DFT results

We ran r2SCAN on Na3Y3PaS8 in R-3m, #166 and found that its protactinium site moment is 0.90 μ_B.
When ScNiRhPt in Pmmm, #47 is calculated with r2SCAN, the scandium site moment is -0.07 μ_B, the nickel site moment is 0.77 μ_B, the rhodium site moment is 0.34 μ_B and the platinum site moment is 0.15 μ_B.
We ran r2SCAN on LiNiNp2S5 in Cmc2_1, #36 and found that its nickel site moment is -1.21 μ_B.
We ran r2SCAN on Fe2PdPt8 in C2/m and found that its iron site moment is 3.48 μ_B and its palladium site moment is 0.24 μ_B.
When BaCu2RhF8 in C2/m, #12 is calculated with r2SCAN+U, the copper site moment is 0.41 μ_B.
When Fe4GaGe3 in R3 is calculated with r2SCAN, the gallium site moment is -0.09 μ_B and the germanium site moment is -0.10 μ_B.
We ran r2SCAN+U+rVV10 on CrIrI6 in C2, #5 and found that its chromium site moment is 3.16 μ_B.
When BaBe2CoF8 in C2/m is calculated with r2SCAN+U, the cobalt site moment is 2.63 μ_B.
We ran r2SCAN+U on Zn3Cr3O8 in R-3m and found that its chromium site moment is 2.28 μ_B.
When W2MnNi9 in P4/mmm, #123 is calculated with r2SCAN, the tungsten site moment is 0.30 μ_B and the manganese site moment is 3.81 μ_B.
We ran r2SCAN on AgMnUSe4 in Imma, #74 and found that its manganese site moment is 4.10 μ_B and its uranium site moment is 1.86 μ_B.
We ran r2SCAN+U on K3MnRe2O9 in P-3m1, #164 and found that its manganese site moment is 4.16 μ_B and its rhenium site moment is -0.16 μ_B.